crystal; space group; system; method; remark; result
amorphous In₂O₃; -; "O atom (bonded to 4 In; 3.61 Å from the defect) at an O vacancy (charge +2; the missing O was bonded to 4 In; nearest metals In at 2.2 Å, In at 2.3 Å, In at 2.3 Å, In at 2.7 Å and In at 3.6 Å)"; r²SCAN; "such values missed their lab check; a learned potential made the glass; includes a lasting rearrangement of the glass"; "electric quadrupole coupling constant C_Q of the O-17 nucleus 2.01 MHz; EFG asymmetry parameter η 0.88"
alpha-quartz silicon dioxide; P3₂21, trigonal; interstitial Au, spin state with total moment 0 μB for defect charge +1 and 1 μB for defect charge 0; HSE06; "one charge is never the lowest (negative U); such values missed their lab check"; emission bandwidth at 0 K for hole capture by a center of charge 0 0.55 eV
missing O atom with H added, near the boundary of amorphous SiO₂ on amorphous InGaZnO₄; -; 2.2 Å into the a-InGaZnO₄ from interface 1; r²SCAN; "one site in one model; a lower structure may be missing; the passivant doesn't stay bonded at the defect; includes a wider rearrangement of the stack; its depth differs with its charge; not checked against measurements"; "energy to release H to an interstitial site 6.0 Å into amorphous InGaZnO₄, Fermi level at the VBM of amorphous InGaZnO₄ 0.24 eV; H binding energy relative to interstitial H 6.0 Å into a-InGaZnO₄, positive if bound, E_F at midgap of a-InGaZnO₄ 0.24 eV; E_b (positive if bound) vs. interstitial H 6.0 Å into amorphous InGaZnO₄, E_F at the conduction band minimum of amorphous InGaZnO₄ 0.24 eV"
Zn adatom on free-standing graphene with a 21.8° tilt grain boundary of pentagon-heptagon pairs; -; -; r2SCAN+rVV10; this method missed its lab check; "binding energy at the global-minimum site with respect to the free atom, positive if bound 0.15 eV; transition-state energy for penetration relative to the free atom 6.81 eV; adsorption energy at the most stable site relative to bulk Zn, negative if more stable than the bulk 1.54 eV; E_f of the penetration transition state (μ_Zn = bulk Zn) 8.49 eV; ΔE_min (ref. adatom on pristine sheet) 0.00 eV; energy at the top of the pass-through path measured from the adatom state on the pristine monolayer 6.95 eV"
hafnium zirconate; Pc, monoclinic; complex of a C dopant on an O site and a Mg dopant on a Hf site, polar orthorhombic phase, Hf and Zr in alternate (001) planes, charge +2, at a 3-fold site of O, C1 symmetry, local vibrational mode: the highest of 3, mainly a stretch of O-C; RPBE at r2SCAN's lattice; its lab check passed, but had no case like this; harmonic wavenumber 1279 cm^-1
ruthenium monoaluminide; Pm-3m, cubic; W substituting for Ru at the (112) antiphase boundary, shift vector 1/2[11-1], laterally offset from the ideal fault structure; r²SCAN; -; "net atomic charge of W from Bader analysis, site nearest the fault plane -0.27 e; shortest interatomic distance from W at the site adjacent to the fault plane (closest site) 2.459 Å; tungsten Bader net charge away from the fault (bulk-like site) -0.32 e; W nearest-neighbour distance far from the fault plane 2.647 Å; V_rel (far from the fault) 5.1 Å³"
F-doped silicon oxide (SiOF) with 7 at.% F (amorphous Si₃₆F₈O₆₈ model); -; reaction Si-O + HCl → Si-Cl + H-O of one molecule with one Si-O bond, arithmetic mean across 3 typical bonds; rev-vdW-DF2 on r2SCAN+rVV10 geometries; "the same calculation in r2SCAN+rVV10 missed its lab check on reaction energies; the glass is a bond-switching model; at some sites the attacked bond doesn't fully break"; energy of reaction from the separated gas molecule and glass, negative when energetically favored 0.87 eV
the reaction COOH* → CO2* + H* on Ir(111); -; -; harmonic transition-state theory on RPBE//rev-vdW-DF2; -; "log10 k_fwd (s⁻¹) at 200 °C 3.2; log10 k_fwd (s⁻¹) at 300 °C 4.9; log10 k_fwd (s⁻¹) at 400 °C 6.1; 300 °C reverse rate constant per site at unit coverages, log10(k/s⁻¹) -0.3"